α-cristobalite SiO<sub>2</sub>(101) with 4.9 × 10¹⁴ NH<sub>2</sub> cm⁻², etch step (*O)3Si(NH2) + HCl(g) → (*O)2SiCl(NH2) + *OH (HCl breaking the Si-O back bond), 1.63 nm² surface cell | transition-state theory on HSE06-D3(BJ)//r2SCAN+rVV10 (remark: r2SCAN+rVV10 missed its lab check on barriers; a higher saddle may lie on the way; the surface is metastable, as it has a lower form) | log base 10 of the number of barrier crossings per second per open site from the gas at 250 °C and 1 Torr: -10.0 | log base 10 of the number of barrier crossings per second per open site from the gas at 600 °C and 1 Torr: -5.2